Simulation summary

Formula  Symmetry  Case  Method  Remark  Result
AsCV₃  Cmcm  geometry optimized at the r²SCAN level, axis convention a < c < b  LAK  -  ballistic-limit conductance per cross-sectional area, current crossing the (001) plane 0.610 ×10¹⁵ S/m²; ballistic-limit conductance per cross-sectional area, current crossing the (100) plane 0.624 ×10¹⁵ S/m²; ballistic-limit conductance per cross-sectional area, current crossing the (010) plane 0.458 ×10¹⁵ S/m²; ballistic-limit conductance per cross-sectional area, current crossing the (110) plane 0.612 ×10¹⁵ S/m²; ballistic-limit conductance per cross-sectional area, current crossing the (101) plane 0.653 ×10¹⁵ S/m²; ballistic-limit conductance per cross-sectional area, current crossing the (011) plane 0.595 ×10¹⁵ S/m²
Ag₂LaSi₂  I4/mmm  at the r2SCAN equilibrium geometry  HSE  -  ballistic-limit conductance per cross-sectional area, current crossing the (001) plane 0.347 ×10¹⁵ S/m²; ballistic-limit conductance per cross-sectional area, current crossing the (100) plane 0.353 ×10¹⁵ S/m²; ballistic-limit conductance per cross-sectional area, current crossing the (110) plane 0.341 ×10¹⁵ S/m²; ballistic-limit conductance per cross-sectional area, current crossing the (101) plane 0.359 ×10¹⁵ S/m²; ballistic-limit conductance per cross-sectional area, current crossing the (111) plane 0.350 ×10¹⁵ S/m²
LuRh4B4  P42/nmc  r2SCAN structure  GGA-PBEsol  -  ballistic-limit conductance per cross-sectional area, current crossing the (001) plane 0.456 ×10¹⁵ S/m²; ballistic-limit conductance per cross-sectional area, current crossing the (100) plane 0.564 ×10¹⁵ S/m²; ballistic-limit conductance per cross-sectional area, current crossing the (110) plane 0.541 ×10¹⁵ S/m²; ballistic-limit conductance per cross-sectional area, current crossing the (101) plane 0.573 ×10¹⁵ S/m²; ballistic-limit conductance per cross-sectional area, current crossing the (111) plane 0.564 ×10¹⁵ S/m²
YPtSi  Pnma  r2SCAN structure, axes b < a < c  GGA-PBEsol  -  ballistic-limit conductance per cross-sectional area, current crossing the (001) plane 0.374 ×10¹⁵ S/m²; ballistic-limit conductance per cross-sectional area, current crossing the (100) plane 0.389 ×10¹⁵ S/m²; ballistic-limit conductance per cross-sectional area, current crossing the (010) plane 0.592 ×10¹⁵ S/m²; ballistic-limit conductance per cross-sectional area, current crossing the (110) plane 0.539 ×10¹⁵ S/m²; ballistic-limit conductance per cross-sectional area, current crossing the (101) plane 0.382 ×10¹⁵ S/m²; ballistic-limit conductance per cross-sectional area, current crossing the (011) plane 0.556 ×10¹⁵ S/m²
Lu2MgGe2  P4/mbm  r2SCAN structure  r²SCAN + SOC  -  ballistic-limit conductance per cross-sectional area, current crossing the (001) plane 0.285 ×10¹⁵ S/m²; ballistic-limit conductance per cross-sectional area, current crossing the (100) plane 0.190 ×10¹⁵ S/m²; ballistic-limit conductance per cross-sectional area, current crossing the (110) plane 0.179 ×10¹⁵ S/m²; ballistic-limit conductance per cross-sectional area, current crossing the (101) plane 0.271 ×10¹⁵ S/m²; ballistic-limit conductance per cross-sectional area, current crossing the (111) plane 0.260 ×10¹⁵ S/m²
Ta3AlC2  P63/mmc  -  HSE  not checked against measurements; this method found a gap on its coarse mesh, which may be false  ballistic-limit conductance per cross-sectional area, current crossing the (0001) plane 0.0729 ×10¹⁵ S/m²; ballistic-limit conductance per cross-sectional area, current crossing the (101̄0) plane 0.0894 ×10¹⁵ S/m²; ballistic-limit conductance per cross-sectional area, current crossing the (112̄0) plane 0.0904 ×10¹⁵ S/m²; ballistic-limit conductance per cross-sectional area, current crossing the (101̄1) plane 0.0893 ×10¹⁵ S/m²; average Sharvin conductance per unit area over all plane orientations 0.0861 ×10¹⁵ S/m²
4H-Ag  -  at the r2SCAN equilibrium geometry  GGA-PBEsol  -  ballistic-limit conductance per cross-sectional area, current crossing the (0001) plane 0.843 ×10¹⁵ S/m²; ballistic-limit conductance per cross-sectional area, current crossing the (101̄0) plane 0.845 ×10¹⁵ S/m²; ballistic-limit conductance per cross-sectional area, current crossing the (112̄0) plane 0.906 ×10¹⁵ S/m²; ballistic-limit conductance per cross-sectional area, current crossing the (101̄1) plane 0.851 ×10¹⁵ S/m²
Mo₆S₈Sn Chevrel phase  -  at the r2SCAN equilibrium geometry  r²SCAN  -  ballistic-limit conductance per cross-sectional area, current crossing the (0001) plane 0.267 ×10¹⁵ S/m²; ballistic-limit conductance per cross-sectional area, current crossing the (101̄0) plane 0.225 ×10¹⁵ S/m²; ballistic-limit conductance per cross-sectional area, current crossing the (112̄0) plane 0.221 ×10¹⁵ S/m²; ballistic-limit conductance per cross-sectional area, current crossing the (101̄1) plane 0.247 ×10¹⁵ S/m²